{"formula": "SrSbAsO6", "sg": "P-31m", "xc": "OFR2", "remark": "doubtful", "harmonic mean of the directional hole effective masses [mₑ]": 3.788}
{"formula": "TiCu2BaS4", "sg": "I222", "case": "external pressure of 1.5 GPa", "xc": "AM05", "harmonic mean of the directional hole effective masses [mₑ]": 0.441}
{"formula": "Sc3GaAl2N6", "sg": "Cm", "case": "+1.6% uniaxial strain along [001], other dimensions held", "xc": "SCAN", "harmonic mean of the directional hole effective masses [mₑ]": 0.629, "energy difference ΔE with respect to the unstrained lattice [meV/atom]": 3.008, "stress along the uniaxial loading direction (positive for tension) [GPa]": 5.122}
{"formula": "Ba2AsTaO6", "sg": "Fm-3m", "xc": "LDA", "harmonic mean of the directional hole effective masses [mₑ]": 0.330, "G_Hill [GPa]": 82.41, "Young's modulus E in the Hill approximation [GPa]": 211.9, "Poisson's ratio from the Hill-averaged bulk and shear moduli": 0.286, "longitudinal acoustic velocity (polycrystalline average) [km/s]": 6.024}
{"formula": "SnTi2PbO6", "sg": "Amm2", "xc": "MVS", "remark": "doubtful", "harmonic mean of the directional hole effective masses [mₑ]": 0.633}
{"formula": "C10H6Cl2N2S2", "sg": "P-1", "case": "external pressure of 2 GPa", "xc": "r²SCAN+rVV10", "harmonic mean of the directional hole effective masses [mₑ]": 3.922}
{"formula": "Cd2TeSO8", "sg": "P-4m2", "case": "at 0.5 GPa", "xc": "PBEsol", "remark": "doubtful: the cell may not be fully relaxed", "harmonic mean of the directional hole effective masses [mₑ]": 5.279}
{"formula": "LaScSe3", "sg": "P21/m", "xc": "PBEsol", "harmonic mean of the directional hole effective masses [mₑ]": 0.380, "G_Hill [GPa]": 24.41, "Young's modulus E in the Hill approximation [GPa]": 63.16, "Poisson's ratio from the Hill-averaged bulk and shear moduli": 0.294, "longitudinal acoustic velocity (polycrystalline average) [km/s]": 3.951}
{"formula": "CdK2Cl4", "sg": "C2/m", "xc": "MS1", "remark": "doubtful", "harmonic mean of the directional hole effective masses [mₑ]": 1.639}
{"formula": "Pb2Rb2AsP", "sg": "R3m", "xc": "PBEsol", "harmonic mean of the directional hole effective masses [mₑ]": 0.410}
{"formula": "Ba2SrTi3O9", "sg": "Cm", "xc": "PBEsol", "remark": "doubtful", "harmonic mean of the directional hole effective masses [mₑ]": 1.167}
{"formula": "InSH", "sg": "Pm", "case": "uniaxially strained by +2% along [001]", "xc": "SCAN+rVV10", "harmonic mean of the directional hole effective masses [mₑ]": 2.512}
{"formula": "GaAlIn2Se4", "sg": "P1", "case": "+1.6% biaxial strain parallel to (010), zero out-of-plane strain", "xc": "PBEsol", "harmonic mean of the directional hole effective masses [mₑ]": 0.331, "energy difference ΔE with respect to the unstrained lattice [meV/atom]": 2.468, "mean in-plane normal stress in the tension-positive convention [GPa]": 0.976}
{"formula": "AgY5Se8", "sg": "I-4", "xc": "r2SCAN", "harmonic mean of the directional hole effective masses [mₑ]": 1.456}
{"formula": "C12H10Cl2CdN2O4", "sg": "P-1", "xc": "r²SCAN+D3(BJ)", "remark": "doubtful", "harmonic mean of the directional hole effective masses [mₑ]": 1.797}
{"formula": "RbTe", "sg": "Pbam", "case": "uniaxially strained by +0.8% along [100]", "xc": "r2SCAN", "harmonic mean of the directional hole effective masses [mₑ]": 0.654, "energy difference ΔE with respect to the unstrained lattice [meV/atom]": 0.135, "stress along the uniaxial loading direction (positive for tension) [GPa]": 0.132}
{"formula": "Ga7InSe7S", "sg": "P3m1", "case": "external pressure of 1.5 GPa", "xc": "LDA", "harmonic mean of the directional hole effective masses [mₑ]": 0.191}
{"formula": "Hg3BeS4", "sg": "P-43m", "case": "+2.4% biaxial strain parallel to (001), zero out-of-plane strain", "xc": "PBEsol", "remark": "doubtful", "harmonic mean of the directional hole effective masses [mₑ]": 0.916}
{"formula": "C6H18SSi2", "sg": "C2/c", "case": "external pressure of 2 GPa", "xc": "r²SCAN+rVV10", "remark": "doubtful", "harmonic mean of the directional hole effective masses [mₑ]": 3.057}
{"formula": "C4H8N10O8", "sg": "P-1", "case": "external pressure of 2 GPa", "xc": "SOGGA", "remark": "doubtful", "harmonic mean of the directional hole effective masses [mₑ]": 4.209}
{"formula": "ZnGa2GeO6", "sg": "R3", "xc": "sX-LDA", "remark": "doubtful", "harmonic mean of the directional hole effective masses [mₑ]": 1.808}
{"formula": "Sb2SeO6", "sg": "Ccce", "xc": "WC", "remark": "doubtful", "harmonic mean of the directional hole effective masses [mₑ]": 1.482}
{"formula": "MnCoF6", "sg": "R-3", "xc": "r2SCAN", "remark": "doubtful", "harmonic mean of the directional hole effective masses [mₑ]": 2.847}
{"formula": "Al5As4Sb", "sg": "I-4", "case": "+0.75% uniaxial strain along [001]", "xc": "vdW-DF2", "harmonic mean of the directional hole effective masses [mₑ]": 0.172, "energy difference ΔE with respect to the unstrained lattice [meV/atom]": 0.280, "stress along the uniaxial loading direction (positive for tension) [GPa]": 0.482}
{"formula": "Mg4Cd2Se3S3", "sg": "P1", "xc": "r2SCAN", "harmonic mean of the directional hole effective masses [mₑ]": 0.701}
{"formula": "germanium diselenide", "sg": "P41212", "xc": "r2SCAN", "harmonic mean of the directional hole effective masses [mₑ]": 0.673, "median ħω of optical transitions [eV]": 4.765}
{"formula": "platinum pernitride", "sg": "Pa-3", "case": "-1.6% equibiaxial strain in (001)", "xc": "PBEsol", "remark": "doubtful", "harmonic mean of the directional hole effective masses [mₑ]": 0.271}
{"formula": "Hg6PbZnS8", "sg": "Pm", "xc": "TASK", "remark": "doubtful", "harmonic mean of the directional hole effective masses [mₑ]": 2.105}
{"formula": "Al2Ge2O7", "sg": "C2/c", "xc": "mBJ", "remark": "doubtful", "harmonic mean of the directional hole effective masses [mₑ]": 6.872}
{"formula": "Ga3AlSi4O14", "sg": "P1", "xc": "r2SCAN", "harmonic mean of the directional hole effective masses [mₑ]": 3.753}
{"formula": "YbCs2BrCl3", "sg": "Cmme", "xc": "PBEsol", "remark": "doubtful", "harmonic mean of the directional hole effective masses [mₑ]": 1.200}
{"formula": "lithium tetraselenophosphate", "sg": "Pmn21", "xc": "r²SCAN+D3(BJ)", "harmonic mean of the directional hole effective masses [mₑ]": 1.163}